Calculations on CH2CH(CH2)O adsorbed on Ir(100) with rev-vdW-DF2 yield a shortest bond from adsorbate C to surface Ir of 2.11 Å, a shortest bond from adsorbate O to surface Ir of 2.11 Å, a longest C-H bond length within the adsorbate of 1.11 Å, a C-C bond length within the adsorbate of 1.51 Å and a C-O bond length within the adsorbate of 1.47 Å.